First-principles data

r²SCAN run on Ni2TiIn (space group Fm-3m) finished: bulk modulus = 164 GPa
r²SCAN run on Pd2CuAu (space group P4/mmm) finished: bulk modulus = 172 GPa
r²SCAN run on Hf2Pd9Cu (space group P4/mmm) finished: bulk modulus = 182 GPa
r2SCAN+rVV10 run on BaAgInSe3 (space group P21/m, No. 11) finished: bulk modulus = 43 GPa
r²SCAN run on Sr11Ru4O24 (space group I41/a) finished: bulk modulus = 102 GPa
r2SCAN+rVV10 run on RbAgSe (space group P63/mmc, No. 194) finished: bulk modulus = 34 GPa
r²SCAN run on Hf3Ta2Ge3 (space group P63/mcm, No. 193) finished: bulk modulus = 163 GPa
r²SCAN run on YPt2Au (space group P4/mmm, No. 123) finished: bulk modulus = 165 GPa